DFT results

formula; case; theory; remark; isotropic ²⁹Si hyperfine coupling a [MHz]; axial ²⁹Si hyperfine coupling b (A∥ = a + 2b) [MHz]
Si; substitutional Mn dopant (MnSi), charge -2, spin 5/2, about Td symmetry, nucleus: Si with 3 Si at 2.33 Å and 1 Mn at 2.43 Å, 2.43 Å from the atom with the most spin, mean of 4 alike; DFT-HSE06; the isotropic part lacks core polarization; 17.6; -0.18